DFT results

Crystal & Space group & System & Functional & Remark & Conduction band minimum below the vacuum level [eV] \\
\hline
KC2N5H4O6 & P1 & sheet, 2 layers & r2SCAN+rVV10 & doubtful & 3.5 \\
Cd2ZnSeTe2 & I-4m2 & (100) surface, film thickness 4.4 Å & GGA-PBEsol & - & 3.6 \\
HgZn2SSe2 & Imm2 & (010) surface, 8.1 Å film & HISS & - & 3.9 \\
BiSbSe3 & Pmn21 & sheet, 3 layers & HSE06+D3(BJ) & doubtful & 4.0 \\
SrZnAsF & - & (100)-cut slab, about 8 Å thick, with phosphorus in place of the outermost arsenic & HSE & - & 2.2 \\
LiZnCl3 & Cmc21 & ultrathin sheet, N = 3 layers & HSE06+D3(BJ) & - & 2.7 \\
GeSi6C & R3m & (11-20) surface, film thickness 3.7 Å & LDA & - & 4.6 \\
KTaO3 & R-3 & (11-20) surface, film thickness 10.9 Å & r2SCAN+SOC & - & 1.8 \\
AlGaN2 & P3m1 & (11-20) surface, film thickness 7.9 Å & LDA & - & 3.8 \\
TlOCl & Pmmn & ultrathin sheet, N = 2 layers & vdW-DF3-opt2 & - & 6.7 \\
alpha-cristobalite GeO2 & P41212 & (101) surface, film thickness 4.1 Å & r²SCAN & - & 4.4 \\
Sb2S3 & P21/c & ultrathin sheet, N = 4 layers & HSE06+D3 & - & 3.7 \\
AgP2VS6 & - & Sb substituting for P in a sheet, 1 in 4 & r²SCAN & not the ground state; doubtful & 5.7 \\
YInV2O8 & I-4m2 & (100) surface, 7.0 Å film & HISS & - & 4.1 \\
Cu2SnTe3 & Imm2 & (010) surface, 12.9 Å film & HSE & doubtful & 4.5 \\
VOF & P41212 & (001) surface, film thickness 12.1 Å & HISS & - & 2.6 \\
Ga2GeO5 & Cmcm & (001) surface, film thickness 14.4 Å & GGA-PBEsol & - & 4.6 \\
InCrS3 & - & Cl substitutional on S (ClS) (next to 1 Cr and 2 In) in a sheet, 1/12 substitution & vdW-DF-C09 & doubtful & 4.8 \\
LuCuO3 & Pnma & (100) surface, film thickness 12.2 Å & HSE & - & 5.2 \\
IrBiS & Pca21 & (100) surface, film thickness 12.3 Å & r2SCAN+rVV10+SOC & - & 4.5 \\
ZnSb2 & P21/c & (100) surface, film thickness 9.8 Å & HSE & - & 3.5 \\
Cs2Se & - & (010)-cut slab, ca. 10 Å thick & MS-B86bl & - & 0.7 \\
Pb2HgO2Cl2 & C2/m & (110) surface, film thickness 11.0 Å & LDA & - & 3.8 \\
Cs4TlCl5 & I4 & (110) surface, film thickness 22.7 Å & N12 & - & 1.1 \\